Simulation summary

TPSS predicts that ZrPdHg<sub>2</sub> in P4/mmm has a density of states within about 0.2 eV of the Fermi level of 0.914 states/eV per atom. PBEsol predicts that BaLaZnNbO<sub>6</sub> in P1 (-2% [001] uniaxial strain) has a calculated smallest direct gap of 3.192 eV.